DFT results

| formula | case | method | EA [eV] |
|---|---|---|---|
| WS$_2$ (tungsten sulfide) | sheet, +1% biaxial strain in its plane | DFT (r2SCAN) | 4.2 |